{"compound": "appearance of H⁺ from gaseous CHClBr under electron impact (co-products: CClBr + 2 e⁻)", "method": "PBE0-D3(BJ)//ωB97X-D3(BJ)", "remark": "not checked against measurements", "thermochemical threshold at 0 K [eV]": 17.44}
{"compound": "O(2×2)/Ru(0001) surface with hcp-site O at 1/4 ML coverage", "system": "Si atom (in HISi; bonded to H and I, and to O and Ru of the surface) of reacted SiH2I2 (split into HISi (on O and Ru), H (on Ru) and I (on Ru)), coverage 0.99 per nm²", "method": "PBEsol ΔSCF on r²SCAN+rVV10 geometries", "remark": "its lab check passed, but had no case like this; other products may be lower", "Si 2p3/2 BE (vs. EF, one-point calibration to experiment) [eV]": 100.09}
{"compound": "gas-phase dissociative electron attachment e⁻ + Cu(OH)(Me-amd) → Cu(OH)⁻ + Me-amd", "system": "Me-amd: N,N'-dimethylacetamidinato", "method": "PBE0-D3(BJ)//ωB97X-D3(BJ)", "remark": "not checked against measurements", "thermochemical threshold at 0 K [eV]": 1.76}
{"compound": "reaction Ir(CH3C(O)CC(CH3)O)(acac)2* → Ir(acac)2* + CH3C(O)CC(CH3)O* on Ir(211)", "system": "acac: acetylacetonate", "method": "r²SCAN+rVV10//rev-vdW-DF2", "remark": "the same calculation in rev-vdW-DF2 missed its lab check; the barrier may be too low, as DFT didn't follow the whole path", "barrier height from the adsorbed reactant to the transition state [eV]": 0.32}
{"compound": "PdNiP", "space_group": "P6̄2m", "system": "r2SCAN structure", "method": "r²SCAN + Boltzmann transport with a constant mean free path", "remark": "this method missed its lab check; a component's sign depends on the scattering that is assumed", "ordinary Hall coefficient for B ∥ a and ωcτ ≪ 1 at 295 K (RH < 0 for electrons) [×10⁻¹⁰ m³/C]": 1.11, "295 K low-field ordinary Hall coefficient (B along c, electrons negative, holes positive) [×10⁻¹⁰ m³/C]": 1.13, "295 K ordinary Hall coeff. (low field, avg. over directions, − for electrons, + for holes) [×10⁻¹⁰ m³/C]": 1.12}
{"compound": "C", "space_group": "Fd3̄m", "system": "substitutional chlorine impurity (Cl_C), charge +2, spin 1/2, about C3v symmetry, nucleus: Cl with 4 C at 1.73 to 2.05 Å, part of the defect, 2.05 Å from the atom with the most spin", "method": "PBEsol on HSE06 geometries", "quadrupolar coupling constant CQ of chlorine-35 [MHz]": 55.5, "spin-up minus spin-down electron count in the atom's Voronoi cell [electrons]": 0.196}
{"compound": "4H-SiC", "space_group": "P6₃mc", "system": "vacancy–chlorine complex (v_Si–Cl_C), 4H polytype, charge +1, spin 1, on the hexagonal site of Si and the quasi-cubic site of C, about Cs symmetry, nucleus: Si with 4 C at 1.83 to 1.91 Å, 1.83 Å from the atom with the most spin, mean of 2 alike", "method": "HSE06", "spin-up minus spin-down electron count in the atom's Voronoi cell [electrons]": 0.001, "s-projected spin magnetization within the atom's PAW sphere [electrons]": -0.003, "integrated p spin density inside the atomic PAW sphere [electrons]": -0.007, "d-projected spin magnetization within the atom's PAW sphere [electrons]": 0.007}
{"compound": "clean Mo(110)", "system": "reaction MoO2Cl2 → MoO2Cl* + Cl* at a full inhibitor layer of 1,3-dimethylimidazol-2-ylidene (bound by IMe → C5H7N2* + ½ H2; 2.6 per nm²), 1.54 nm² cell, gas at 10 Pa", "method": "transition-state theory on rev-vdW-DF2//r²SCAN+rVV10", "remark": "not checked against measurements; an unconfirmed saddle; the inhibitors move aside, over an unknown barrier; with estimated vibrations", "log10 of the site-normalized net reaction rate in s⁻¹ at 250 °C, with competing channels neglected": 4.2, "log10 of the site-normalized net reaction rate in s⁻¹ at 400 °C, with competing channels neglected": 4.2, "log10 of the site-normalized net reaction rate in s⁻¹ at 550 °C, with competing channels neglected": 3.9}
{"compound": "otherwise adsorbate-free Si(001)(2×1)", "system": "band of the Si-Cl stretch of Cl bonded to Si (mixed with the motion of the slab's own bonds; one mode per cell) at the reacting site before the step Cl* + H* → HCl(g) (at neighbouring atoms of two dimers in one row (Si-Cl and Ge-H)), 2.4 nm² cell", "method": "PBEsol", "remark": "not checked against measurements", "IR intensity per cell with the field normal to the surface [km/mol]": 24}
{"compound": "amorphous SiO2 with 4.1 OH per nm²", "system": "reaction O-H* + IMe → O* and (IMe·H)* (IMe = 1,3-dimethylimidazol-2-ylidene), 1.45 nm² cell, gas at 10 Pa", "method": "transition-state theory on ωB97M-V//r²SCAN+rVV10", "remark": "r2SCAN+rVV10 missed its lab check on sticking probabilities; no saddle was found; one patch of a glass that a learned potential made; the product can fall back, so it assumes a further step that takes 1 s; the reference surface relaxed to a lower form; the slab has a lower form", "log10 of the site-normalized net reaction rate in s⁻¹ at 150 °C, with competing channels neglected": 4.4, "log10 of the site-normalized net reaction rate in s⁻¹ at 250 °C, with competing channels neglected": 4.2, "log10 of the site-normalized net reaction rate in s⁻¹ at 350 °C, with competing channels neglected": 1.8, "log10 of the site-normalized net reaction rate in s⁻¹ at 450 °C, with competing channels neglected": -0.2}
{"compound": "m-HfO₂", "system": "nitrogen–hydrogen complex (Nᵢ–Hᵢ), charge +1, spin 1/2, about C1 symmetry, nucleus: O with 4 Hf at 2.15 to 2.27 Å, 2.58 Å from the atom with the most spin", "method": "r²SCAN on HSE06 geometries", "remark": "this charge is never the stable one", "nuclear quadrupole coupling constant of ¹⁷O [MHz]": -0.72, "spin-up minus spin-down electron count in the atom's Voronoi cell [electrons]": 0.040}
{"compound": "rutile GeO₂", "system": "sulfur atom occupying an oxygen lattice site (S_O), neutral", "method": "HSE06 (partly with r²SCAN force constants) + T-matrix", "remark": "not checked against measurements", "resonance frequency for phonon scattering [THz]": 3.1}
{"compound": "Si₂N₂O", "space_group": "Cmc2₁", "system": "missing oxygen atom (v_O), net spin 1 μB at charge +1 and 0 μB at charge 0", "method": "r2SCAN", "remark": "one charge is never the lowest (negative U); such energies were too low in their lab check", "classical (Franck-Condon) emission energy for radiative electron capture at charge +1 [eV]": 3.44, "vertical photoionisation energy for hole release from charge state +1 [eV]": 2.19}
{"compound": "gaseous MoEtCl4", "system": "name: tetrachloro(ethyl)molybdenum", "method": "ωB97M-V without VV10//ωB97X-D3(BJ)", "remark": "not checked against measurements", "isotropic static electronic polarizability [Å^3]": 19.6}
{"compound": "bilayer of α-In2Se3-type Ga2S3 (fourfold side down) on α-In2Se3-type Ga2S3 (fourfold side up) sliding from AcBbA BcCaB to AcBbA CaAbC stacking", "system": "sites lettered from the bottom, anions in capitals", "method": "LDA", "remark": "not checked against measurements; a change to the β form may be easier than sliding", "barrier to relative in-plane translation of the layers [meV per unit cell]": 13.92, "barrier height per unit area along the sliding path [meV/Å^2]": 1.273}
{"compound": "low-density non-crystalline InGaZnO₄ (mass density 5.53 g/cm³)", "system": "O atom (bonded to 2 Ga and 2 Zn; 3.84 Å from the defect) at an O vacancy (charge +2; the missing O was bonded to 1 In, 2 Ga and 1 Zn; nearest metals Ga at 2.1 Å, Ga at 2.2 Å, In at 2.5 Å, Zn at 2.8 Å and Ga at 3.7 Å)", "method": "r2SCAN", "remark": "not checked against measurements; a learned potential made the glass; without the cell's charged background, about 0.2 eV higher per unit of positive charge; with the core hole its sign may differ", "initial-state chemical shift of the O 1s binding energy from its mean in the defect-free film [eV]": 0.89, "O 1s binding energy shift in the initial-state approximation, relative to the same atom without the defect [eV]": 0.08}
{"compound": "wurtzite CdSe", "space_group": "P63mc", "system": "Ru on Cd's site", "method": "DD-RSH-CAM", "photoluminescence linewidth at room temperature for recombination of a conduction-band electron with the defect in charge state +1 [eV]": 0.27}
{"compound": "gaseous InH3(NH3)", "system": "name: amminetrihydridoindium", "method": "ωB97M-V//ωB97X-D3(BJ)", "remark": "not checked against measurements", "vertical ionization energy [eV]": 9.69, "IE_ad (cation made up of loosely associated fragments) [eV]": 7.99, "AEA (anion consists of loosely bound fragments) [eV]": 0.01, "anion VDE (anion is a weakly bound complex of fragments) [eV]": 1.38}
{"compound": "V_O with added N near the a-Al₂O₃/a-InGaZnO₄ interface", "system": "1.2 Å into the amorphous Al2O3 from interface 1", "method": "HISS", "remark": "one site in one model; includes a wider rearrangement of the stack; a lower structure may be missing; not checked against measurements", "passivation reaction energy referenced to N₂ molecules, with the Fermi level at mid-gap of amorphous InGaZnO₄ (negative = exothermic) [eV]": 2.84, "ΔE of the reaction defect + NH₃ → passivated defect + 3/2 H₂ at EF = midgap of amorphous InGaZnO₄ (ΔE < 0 exothermic) [eV]": 4.06}
{"compound": "dissociative electron attachment to gas-phase TeO₂F₂ yielding TeO₂F⁻ + F", "method": "CCSD(T)//ωB97X-D3(BJ)", "remark": "not checked against measurements", "thermochemical threshold at 0 K [eV]": -0.76}
{"compound": "the gas-phase dissociation SnCl4 → SnCl3 + Cl", "method": "PBE0-D3(BJ)//ωB97X-D3(BJ)", "remark": "not checked against measurements", "bond cleavage energy at 0 K [eV]": 3.48}
{"compound": "orthorhombic GeSe", "system": "carbon interstitial (Cᵢ)", "method": "r²SCAN+rVV10 with HSE06 band edges", "remark": "a lower state may be missing", "q_min (lowest stable charge state) [e]": -2}
{"compound": "La3Sn4", "space_group": "Cmcm", "system": "r2SCAN structure, axes a < b < c", "method": "r²SCAN + SOC + Boltzmann transport with a constant relaxation time", "remark": "the same calculation in r2SCAN missed its lab check on Hall coefficients for a constant mean free path", "ordinary Hall coefficient for B ∥ a and ωcτ ≪ 1 at 295 K (RH < 0 for electrons) [×10⁻¹⁰ m³/C]": 13.4, "ordinary Hall effect (OHE) coefficient in a weak b-axis magnetic field at 295 K (negative for electrons) [×10⁻¹⁰ m³/C]": 17.5, "295 K low-field ordinary Hall coefficient (B along c, electrons negative, holes positive) [×10⁻¹⁰ m³/C]": 18.3, "295 K ordinary Hall coeff. (low field, avg. over directions, − for electrons, + for holes) [×10⁻¹⁰ m³/C]": 16.4}
{"compound": "freestanding (101)-oriented ZrO₂ thin film 8 cation layers thick, cut from the ferroelectric orthorhombic Pca2_1 phase", "system": "polar axis c, at +1.5% biaxial strain, bare", "method": "LDA on r²SCAN+rVV10 geometries", "remark": "not checked against measurements; it may have no barrier to the lower form; only metastable", "E_vac at the face with positive polarisation charge referenced to E_vac at the face with negative polarisation charge [eV]": -1.16}
{"compound": "ZrF₃–NHZr(OH)₃ in an aqueous environment", "system": "before any attack on the bond shown by the dash", "method": "B3LYP-D4/C-PCM", "Zr–N distance to the leaving group [angstrom]": 2.007}
{"compound": "non-crystalline Ta₂O₅ with 4.7 surface OH groups per square nanometer", "system": "reaction O-H* + Hf(OtBu)4 → O-Hf(OtBu)3* + tBuOH (Hf(OtBu)4 = tetrakis(tert-butoxo)hafnium), 1.27 nm² cell, gas at 10 Pa", "method": "transition-state theory on ωB97M-V//r²SCAN+rVV10", "remark": "r2SCAN+rVV10 missed its lab check on sticking probabilities; a higher saddle may lie on the way; a lower path may exist; crowded by its periodic images; one patch of a glass that a learned potential made; the slab has a lower form", "log10 of the site-normalized net reaction rate in s⁻¹ at 150 °C, with competing channels neglected": 4.0, "log10 of the site-normalized net reaction rate in s⁻¹ at 250 °C, with competing channels neglected": 4.0, "log10 of the site-normalized net reaction rate in s⁻¹ at 350 °C, with competing channels neglected": 4.0, "log10 of the site-normalized net reaction rate in s⁻¹ at 450 °C, with competing channels neglected": 4.0}
{"compound": "structurally distorted (100)-oriented cubic TaN with a bare surface", "system": "surface Ta atom (bonded to 5 N, and to O of the adsorbate; 0.6 Å below the adsorbate-free surface's top heavy atom) beside reacted CO (turned into CNO (with N from the slab, on Ta)), coverage 0.65 per nm²", "method": "r²SCAN ΔSCF on r²SCAN+rVV10 geometries", "remark": "its lab check passed, but had no case like this; the thin slab distorts; the surface is metastable, as it has a lower form; includes a rearrangement of the slab; the slab is probably too thin, so it may be 0.4 eV off; other products may be lower", "Ta 4f7/2 relative binding energy (substrate line set to zero) [eV]": -0.04, "initial-state component of the Ta 4f7/2 binding energy shift with respect to the substrate line [eV]": -0.15, "core-hole screening contribution to the Ta 4f7/2 BE shift relative to the substrate signal [eV]": 0.11}
{"compound": "indium zinc oxide (amorphous, 1 In per 3 Zn)", "system": "Zn atom (bonded to 5 O at 2.00 to 2.15 Å), defect-free, quenched sample 4", "method": "LAK on r²SCAN geometries", "remark": "such values missed their lab check; a learned potential made the glass", "⁶⁷Zn C_Q [MHz]": 13.6}
{"compound": "Ti at the Σ5 (001) twist grain boundary in fcc Cu", "system": "one solute atom per 0.64 nm²", "method": "PBEsol", "remark": "only its sign in r2SCAN was checked against measurements", "free-surface minus interface segregation energy per solute atom (Rice-Wang, negative = embrittling), with the most stable site on either fracture surface [eV]": 0.18}
{"compound": "NiSi(010) (bare, space group Pnma, shortest axis b)", "system": "inhibitor layer of butanethiol (bound by BuSH → C4H9S* + H*), 1.13 nm² cell, 0.9 molecules per nm²", "method": "r²SCAN+rVV10", "remark": "the slab has a lower form", "electron work function [eV]": 4.19}
{"compound": "gaseous InMe2(hfac)", "system": "name: (hexafluoroacetylacetonato)dimethylindium", "method": "binary-encounter-Bethe (BEB) theory on Hartree-Fock orbitals with an ωB97M-V threshold", "remark": "not checked against measurements", "total ionization cross section at an incident electron energy of 70 eV [Å²]": 22.9, "total ionization cross section at an incident electron energy of 100 eV [Å²]": 24.0, "total ionization cross section at an incident electron energy of 200 eV [Å²]": 21.2, "total ionization cross section at an incident electron energy of 500 eV [Å²]": 13.6, "total ionization cross section at an incident electron energy of 1000 eV [Å²]": 8.60}
{"compound": "m-HfO₂(001)/a-SiO₂ heterostructure", "system": "O atom (bonded to 1 Si at 1.65 Å and 2 Hf at 2.09 to 2.12 Å; 2.4 Å from the defect's centre; 0.2 Å into the monoclinic HfO2 from the interface) at an O vacancy (charge 0; 2.6 Å into the monoclinic HfO2 from the interface) in a stack", "method": "HSE06 ΔSCF", "remark": "atoms' shifts narrowly missed their lab check; one small model of the interface", "O 1s core-level shift relative to the same atom in the defect-free structure [eV]": 0.07}